* tetragonal AgCoRu6 (space group P4/mmm): DFT (r2SCAN) lattice parameter along the a axis 3.773 Å, lattice parameter c 7.584 Å
* Hf3ZrO8 (space group I-42m): DFT (r2SCAN) lattice parameter along the a axis 5.067 Å, lattice parameter c 10.42 Å